First-principles data

r²SCAN ΔSCF on r²SCAN+rVV10 geometries predicts that a surface Pt atom (bonded to H and 9 Pt; 0.1 Å above the adsorbate-free surface's top heavy atom) beside reacted SiH2I2 (split into SiH (on Pt), H (on Pt) and 2 × I (on Pt)) on bare Pt(111) surface (0.94 nm⁻² coverage) (remark: its lab check passed, but had no case like this; other products may be lower) has a core-level Pt 4f7/2 binding energy (from the Fermi level, calibrated to one measured line) of 71.00 eV, a core-level Pt 4f7/2 binding-energy shift (relative to the substrate's own line) of -0.06 eV, an initial-state part of the Pt 4f7/2 shift (relative to the substrate's own line) of -0.31 eV and a final-state (screening) part of the Pt 4f7/2 shift (relative to the substrate's own line) of 0.25 eV.